When Sc5P4S [I4/mmm, No. 139] (under 3 GPa pressure) is calculated with HISS, the theoretical bandgap energy is 0.0 eV.
We ran mBJ on Cs3NbO4 [I-42m, No. 121] (constrained to the Rb3NbO4 lattice) and found that its theoretical bandgap energy is 5.8 eV.
When SnGe3 [R3m, No. 160] (under 0.5 GPa pressure) is calculated with PBEsol, the theoretical bandgap energy is 0.0 eV.
We ran PBEsol on RbAu2PSe4 [I222] (+2.25% biaxial strain in the (001) plane) and found that its theoretical bandgap energy is 0.9 eV.
We ran PBEsol on Pb2ScBiSn2O9 [Cmmm, No. 65] and found that its theoretical bandgap energy is 2.0 eV.
We ran r2SCAN on ZrTi3B2 [P-1, No. 2] (+1.5% biaxial strain parallel to (100), zero out-of-plane strain) and found that its theoretical bandgap energy is 0.0 eV.
When C8H12N4 [P-1, No. 2] (+2.4% axial strain in the [001] direction) is calculated with HSE06+D3, the theoretical bandgap energy is 4.8 eV.
When MnAu3Ga [P2_1/m, No. 11] (AFM, alternating (010) planes) is calculated with HSE06, the theoretical bandgap energy is 0.0 eV.